| formula | symmetry | case | theory | result |
|---|---|---|---|---|
| RhPd5Zn6 | Cmmm | - | r²SCAN | states at the Fermi level 0.27 per eV per atom |
| BiHfTaO6 | P-31c | - | r²SCAN | hole mass (in the ab plane) 0.58 m_e; hole mass (along c) 0.61 m_e |
| AlRu₆Zr₅ | Immm | Mössbauer hyperfine parameters of 99Ru | r²SCAN | mean isomer shift against Ru metal -0.15 mm/s |
| ZnMg₂Y | Cmcm | - | r²SCAN | reflectance (450 nm) 65 %; reflectance (550 nm) 77 %; reflectance (633 nm) 73 %; reflectance (650 nm) 73 % |